First-principles data

## reaction MoCp(CO)2(NO)* + O* → Mo(cyclo[CCHCHCHCH])(CO)2(NO)* + OH* on Mo(110) precovered with 11.4 O per nm², surface cell area 1.75 nm²
r2SCAN+rVV10//rev-vdW-DF2 results
remark: the same calculation in rev-vdW-DF2 missed its lab check on clean surfaces' barriers; the layer has a lower arrangement that the search missed; the layer rearranges into a higher form than its reference, and a lower one may exist; the clean surface's cell may differ in width
E_TS(covered) − E_TS(clean), both relative to the gas phase: 3.63 eV

## dissociation of adsorbed HCOOH into adsorbed CHOH and O on Ru(10-15) with 1.8 preadsorbed ethylbenzene molecules per nm², 1.69 nm² cell, PhEt: ethylbenzene
rev-vdW-DF2 results
remark: this method missed its lab check on clean surfaces' barriers; the clean surface was searched harder than the layer; the clean surface's cell may differ in width
E_TS(covered) − E_TS(clean), both relative to the gas phase: 0.07 eV

## Rh(CH2CHCH2)3* → Rh(CH2CHCH2)2(CH2CHCH)* + H* on Rh(111) precovered with 12.7 H/nm², surface cell area 1.57 nm²
optB88-vdW//rev-vdW-DF2 results
remark: the same calculation in rev-vdW-DF2 missed its lab check on clean surfaces' barriers; the clean surface was searched harder than the layer; it binds differently on the clean surface
E_TS(covered) − E_TS(clean), both relative to the gas phase: 0.03 eV

## the reaction Ir(acac)3* → Ir(CH3C(O)CC(CH3)O)(acac)2* + H* on Ir(211) precovered with 4.4 Al per nm², 1.82 nm² cell, acac: acetylacetonate
optB88-vdW//rev-vdW-DF2 results
remark: the same calculation in rev-vdW-DF2 missed its lab check on clean surfaces' barriers; the clean surface was searched harder than the layer
E_TS(covered) − E_TS(clean), both relative to the gas phase: -0.07 eV